Computed values

[harmonic transition-state theory on RPBE//rev-vdW-DF2] the reaction Ru(chd)(CO)3* → Ru(CO)3* + chd* on Al-terminated RuAl(100) precovered with 22.3 Ru per nm², 1.61 nm² cell, chd: 1,3-cyclohexadiene (remark: the surface itself rearranges; may include the slab's own magnetism; the layer rearranges into a higher form than its reference, and a lower one may exist; an adsorbate's ring lies on the surface, and has nearly left its metal; it may split as it lands; the barrier may be too high, as the path starts above the reactants' lowest state; the program warned about an electronic state; the search may have missed a lower arrangement of the layer; may be too fast, as any rise to the separated fragments isn't counted): log10 of the forward rate constant in s⁻¹ (200 °C) = 11.2, log10 of the forward rate constant in s⁻¹ (300 °C) = 11.5, log10 of the forward rate constant in s⁻¹ (400 °C) = 11.8
[harmonic transition-state theory on r2SCAN+rVV10//rev-vdW-DF2] reaction tmm* → CH2C(CH)CH2* + H* on Hf/N-terminated HfN(100), tmm: trimethylenemethane (remark: the same calculation in rev-vdW-DF2 missed its lab check on barriers): log10 of the forward rate constant in s⁻¹ (200 °C) = -2.2, log10 of the forward rate constant in s⁻¹ (300 °C) = 0.5, log10 of the forward rate constant in s⁻¹ (400 °C) = 2.3, log10 of the backward rate constant in s⁻¹ (300 °C, per site at unit coverages) = 4.3